{"formula": "GaGe2Sb", "sg": "#122", "case": "at a pressure of 3 GPa", "xc": "PBEsol+D3(BJ)", "average DOS within approximately ±0.2 eV of the Fermi level [states/eV per atom]": 0.028}